- amorphous In-Ga oxide (In:Ga = 1:5), Ga atom (neighbours O at 1.86, 1.89 and 1.93 Å; H at 1.53 Å; nearest metal Ga at 3.12 Å; 1.53 Å from the defect) at interstitial H (charge -1; as H on metal; nearest metals Ga at 1.5 Å, Ga at 2.7 Å, Ga at 2.8 Å, Ga at 2.9 Å and Ga at 3.1 Å): r2SCAN ΔSCF (remark: not checked against measurements; a learned potential made the glass; usually not the lowest form at this charge; without the cell's charged background, about 0.2 eV higher per unit of positive charge) Ga 2p core-level shift (CLS) from the mean Ga binding energy in the pristine film -0.18 eV
- initially bare 4H-SiC(11$\bar{2}$0) after adsorption of 0.9 O per nm², reaction H2O(g) → O(surface) + H2(g), 1.07 nm² cell: rev-vdW-DF2//r2SCAN+rVV10 (remark: r2SCAN+rVV10 missed its lab check on metals; a rebuilt layer, which a real surface needn't reach; this coverage is unstable against its neighbours, or a lower structure was missed) average reaction energy from zero to this coverage -0.56 eV
- p(2×2) asymmetric-dimer reconstruction of clean Ge(100), Si atom (in SiH3; bonded to 3 H, and to Ge of the surface) of the adsorbed product of the step SiH3(NiPr2) → SiH3* + NiPr2*, coverage 0.78 per nm²: PBEsol ΔSCF on r2SCAN+rVV10 geometries (remark: not checked against measurements; the product may have lower forms) Si 2p3/2 XPS chemical shift vs. the Si atom bonded to 3 H and N in the free SiH$_3$(NiPr$_2$) molecule -1.67 eV
- m-zirconium(IV) oxide, Al on the Zr site complexed with La on the Zr site, charge -1, spin 1/2, about C1 symmetry, nucleus: Al with 6 O at 1.86 to 2.16 Å, part of the defect, 1.88 Å from the atom with the most spin: PBEsol on HSE06 geometries (remark: this charge is never the stable one; the isotropic part lacks core polarization) isotropic hyperfine parameter a for ²⁷Al -11.1 MHz, axial part b of the aluminum-27 hyperfine interaction (A∥ = A$_{iso}$ + 2b) 0.82 MHz
- Si-Si scission by OH⁻(aq) (Si model cluster: SiH(SiH$_3$)$_2$-SiH$_3$), 1 further explicit water, etchant at 1 mol/L, associative path: ωB97M-V/SMD//B3LYP-D4 (remark: this method missed its lab check; with so few waters the barrier may be far off) gas-phase electronic energy component of the Gibbs free energy of activation at 25 °C -152.8 kJ/mol, continuum solvation contribution to the Gibbs energy of activation at 25 °C 132.2 kJ/mol, ZPE contribution to ΔG‡ at 25 °C 9.2 kJ/mol, finite-temperature enthalpy correction to the Gibbs free energy barrier (without ZPVE) at 25 °C -0.8 kJ/mol, −TΔ‡S (25 °C) 44.3 kJ/mol
- short-circuited metal-insulator-metal stack (metal: Mo(110), insulator: wurtzite Al$_{0.75}$Y$_{0.25}$N(0001)), 8 cation planes thick, ordered alloy with zigzag chains of the rarer cation, bcc Mo strained to fit the film, single domain: r2SCAN+rVV10 (remark: not checked against measurements; the electrode is strained by up to 5.1%; an interface reacted) internal electric field along the film normal (positive along the polarization) 4.1 MV/cm
- beta-gallium sesquioxide (space group No. 12), Ti on the Ga site complexed with the Ga vacancy, charge +1, spin 1/2, on the Ga site with 4 O at a mean 1.84 Å and the Ga site with 4 O at a mean 1.84 Å, about C2 symmetry, nucleus: Ti with 6 O at 1.86 to 2.05 Å, part of the defect, 3.67 Å from the atom with the most spin: HSE (remark: transition-metal guests' couplings missed their lab check; the ground state is unsure; may be spin-contaminated) principal titanium-47 hyperfine parameter closest to zero -3.23 MHz, ⁴⁷Ti hyperfine matrix eigenvalue with the second-largest absolute value -4.26 MHz, largest-magnitude principal value of the ⁴⁷Ti hyperfine tensor -4.27 MHz, core contribution to A$_{iso}$(⁴⁷Ti) 1.39 MHz
- ruthenium monosilicide (space group No. 221), Fe on the Ru site: r²SCAN net Bader charge of iron -0.19 e, local magnetic moment on Fe 0 μB, relaxation volume -3.7 Å³, d$_{min}$(Fe-Si) 2.47 Å, d$_{min}$(Fe-Ru) 2.89 Å